DD-PBE0 on HSE06 geometries gives interstitial hydrogen (H_{i}) in cubic diamond (C) (charge 0, spin 1/2, about D3d symmetry, nucleus: C with 4 C at 1.54 to 1.56 Å, 2.53 Å from the atom with the most spin, mean of 12 alike) a ¹³C isotropic hyperfine parameter a_iso of 5.80 MHz, a ¹³C anisotropic hyperfine parameter b (A∥ = a + 2b) of 0.80 MHz and an atomic spin population (Voronoi partitioning) of 0.005 electrons.